## half-Heusler MgCuSb
r²SCAN + Boltzmann transport with electron-phonon scattering results
remark: this method missed its lab check on Hall coefficients for a constant mean free path
295 K ordinary Hall coeff. (low field, − for electrons, + for holes): 19.1 ×10⁻¹⁰ m³/C
Hall mobility limited by electron-phonon scattering at T = 295 K: 74 cm2/V·s

## LuAu4 (I4/m), r2SCAN structure
r²SCAN + Boltzmann transport with a constant relaxation time results
remark: this method missed its lab check on Hall coefficients for a constant mean free path
ordinary Hall coefficient R_0 at 295 K in a weak field parallel to a (negative for electron-like carriers): 2.09 ×10⁻¹⁰ m³/C
ordinary part of the weak-field Hall coefficient at 295 K for H//c (R_H < 0 if electron-like): -0.980 ×10⁻¹⁰ m³/C
direction-averaged ordinary low-field Hall coefficient R_H at 295 K (negative for electrons): 1.07 ×10⁻¹⁰ m³/C